Simulation summary

formula  space group  system  functional  magnetic moment [μB/atom]
orthorhombic CoPd2  No. 71  -  r2SCAN  0.92
orthorhombic B4Mn2Ta(010) slab  No. 71  7.8 Å thick film  PBEsol  0.52
HfO8Ti2V  -  (001) film, thickness: approx. 10 Å, indexing: ordered cell, substitution: S for outermost O  PBEsol  0.11
MnSnSe4  P2/m  sheet, 3 layers  LDA  0.47